Simulation summary

cubic TbZn(100)/hexagonal AlN(10-10) stack, lattice match 2 / r²SCAN+rVV10 with HSE06 band edges (remark: this method failed a lab check: a barrier's change between two metals on one substrate; 4f levels left out) / n-type Schottky barrier height: 2.11 eV / p-type Schottky barrier height: 3.54 eV
hexagonal Ti2GaC(0001)/rhombohedral InF3(10-14) stack, lattice match 2 / r²SCAN+rVV10 with HSE06 band edges (remark: this method failed a lab check: a barrier's change between two metals on one substrate) / n-type Schottky barrier height: 0.0328 eV / p-type Schottky barrier height: 6.40 eV
hexagonal Mg(0001)/cubic ZnS(110) stack / r²SCAN+rVV10 with HSE06 band edges (remark: this method failed a lab check: a barrier's change between two metals on one substrate) / n-type Schottky barrier height: 1.20 eV / p-type Schottky barrier height: 2.21 eV [measured: Mg on ZnS: Schottky barrier for electrons 0.82 eV (300 K, vacuum cleaved, photoresponse)]
hexagonal Ru(0001)/tetragonal BaHI(001) stack / r²SCAN+rVV10 with HSE06 band edges (remark: this method failed a lab check: a barrier's change between two metals on one substrate) / n-type Schottky barrier height: 1.16 eV / p-type Schottky barrier height: 2.34 eV
a-La0.6P0.4O1.9/4H-SiC heterojunction / r²SCAN with hybrid band edges (remark: a learned potential made the glass; this method failed a lab check: barrier for electrons) / conduction band offset of La0.6P0.4O1.9 with respect to 4H-SiC: 2.27 eV
Pt(001) on Ca-ended CaZrO3(010) (orthorhombic perovskite structure) / r²SCAN+rVV10 with HSE06 band edges / n-type Schottky barrier height: 2.55 eV
cubic TiC(100)/cubic SrS(100) stack / r²SCAN+rVV10 with HSE06 band edges (remark: this method failed a lab check: a barrier's change between two metals on one substrate) / n-type Schottky barrier height: 1.87 eV / p-type Schottky barrier height: 1.55 eV
rutile-type MgF2(110) with a Pb(111) overlayer / r²SCAN+rVV10 with HSE06 band edges / n-type Schottky barrier height: 2.28 eV
cubic Al(111)/cubic CuI(111)A stack, lattice match 3 / r²SCAN+rVV10 with HSE06 band edges (remark: this method failed a lab check: a barrier's change between two metals on one substrate) / n-type Schottky barrier height: 1.84 eV / p-type Schottky barrier height: 0.718 eV
cubic Pt(111)/hexagonal AlN(10-10) stack, lattice match 2 / r²SCAN+rVV10 with HSE06 band edges (remark: this method failed a lab check: a barrier's change between two metals on one substrate) / n-type Schottky barrier height: 3.47 eV / p-type Schottky barrier height: 2.18 eV [measured: Pt on AlN: Schottky barrier for electrons 0.9 eV (film, 293 K, apparent barrier, ideality factor 5.5, inhomogeneous interface, 2 nm GaN cap, Si-doped, I-V)]
orthorhombic CaAg(010)/orthorhombic Cu2ZnSiS4(010) stack / r²SCAN+rVV10 with HSE06 band edges (remark: this method failed a lab check: a barrier's change between two metals on one substrate) / n-type Schottky barrier height: 0.414 eV / p-type Schottky barrier height: 2.29 eV
Fm-3m Cu(110) on F-43m BAs(110), fit 3 / r²SCAN+rVV10 with HSE06 band edges (remark: this method failed a lab check: a barrier's change between two metals on one substrate) / n-type Schottky barrier height: 1.34 eV / p-type Schottky barrier height: 0.411 eV